1. diamond cubic Si (Fd-3m, #227), pair made of Al on a lattice site and Cr at an interstitial site, charge 0, spin 5/2, about C3v symmetry, nucleus: Si with 4 Si at 2.36 Å, 4.53 Å from the atom with the most spin, mean of 3 alike: r2SCAN on HSE06 geometries atomic spin population (Voronoi partitioning) 0.009 electrons
2. β-N$_{4}$Si$_{3}$ (P6$_{3}$/m, #176), pair made of C replacing Si and a Si vacancy, charge 0, spin 1, about C1 symmetry, nucleus: Si with 4 N at 1.72 to 1.74 Å, 1.72 Å from the atom with the most spin: r2SCAN on HSE06 geometries (remark: the ground state is unsure) atomic spin population (Voronoi partitioning) 0.000 electrons
3. 4H-CSi, pair made of F replacing C and a Si vacancy, 4H polytype, charge -2, spin 1/2, on the hexagonal site of Si and the quasi-cubic site of C, about C1 symmetry, nucleus: Si with 4 C at 1.84 to 1.89 Å, 1.84 Å from the atom with the most spin: PBEsol on HSE06 geometries atomic spin population (Voronoi partitioning) 0.012 electrons
4. α-quartz O$_{2}$Si, pair made of As replacing Si and N replacing O, charge +1, spin 1/2, about C1 symmetry, nucleus: Si with 3 O at 1.59 to 1.60 Å and 1 N at 1.76 Å, 1.76 Å from the atom with the most spin: DD-PBE0 on HSE06 geometries atomic spin population (Voronoi partitioning) -0.001 electrons
5. m-HfO$_{2}$, interstitial O, charge +1, spin 1/2, about C1 symmetry, nucleus: Hf with 7 O at 2.04 to 2.29 Å, 3.58 Å from the atom with the most spin: r2SCAN on HSE06 geometries atomic spin population (Voronoi partitioning) -0.003 electrons